{"compound": "SeWS/SWSe bilayer of Janus WSSe in the AbA BcB configuration", "system": "under a normal load of 2 GPa, stacking sequence read from the bottom, uppercase = anion", "method": "LDA", "remark": "not checked against measurements", "van der Waals gap (distance between facing atomic planes) [Å]": 2.709, "out-of-plane potential difference (top minus bottom, in vacuum) [mV]": -130.1, "ω_shear (rigid layers) [cm⁻¹]": 23.8, "LB mode frequency (rigid-layer approximation) [cm⁻¹]": 38.9, "VB1–VB2 splitting at K [meV]": 143, "atom-averaged electrostatic potential of the upper layer minus that of the lower layer [mV]": -128.3}
{"compound": "SnSSe (Se/Sn/S, bottom to top) atop monolayer ZrSe₂, AbC AcB stacking", "system": "site letters run upward, cations lowercase and anions uppercase, layers constrained to equal in-plane lattice constants", "method": "r2SCAN+rVV10", "remark": "not checked against measurements", "van der Waals gap (distance between facing atomic planes) [Å]": 3.113, "out-of-plane potential difference (top minus bottom, in vacuum) [mV]": -229.4, "ω_shear (rigid layers) [cm⁻¹]": 16.3, "LB mode frequency (rigid-layer approximation) [cm⁻¹]": 30.6, "interlayer electron transfer (bottom to top) [×10¹² cm⁻²]": -0.95}
{"compound": "ZrSSe (Se/Zr/S, bottom to top) atop monolayer PtSe₂, AbC AcB stacking", "system": "site letters run upward, cations lowercase and anions uppercase, layers constrained to equal in-plane lattice constants", "method": "rev-vdW-DF2", "remark": "not checked against measurements; sensitive to the choice of valence shells", "van der Waals gap (distance between facing atomic planes) [Å]": 3.024}
{"compound": "parallel-aligned GaSe homobilayer with AbbA-BccB stacking order", "system": "under a normal load of 4 GPa, stacking sequence read from the bottom, uppercase = anion", "method": "r2SCAN+rVV10", "remark": "not checked against measurements", "van der Waals gap (distance between facing atomic planes) [Å]": 2.842, "out-of-plane potential difference (top minus bottom, in vacuum) [mV]": -44.2, "ω_shear (rigid layers) [cm⁻¹]": 23.7, "LB mode frequency (rigid-layer approximation) [cm⁻¹]": 44.3, "atom-averaged electrostatic potential of the upper layer minus that of the lower layer [mV]": -45.6, "interlayer electron transfer (bottom to top) [×10¹² cm⁻²]": 1.96}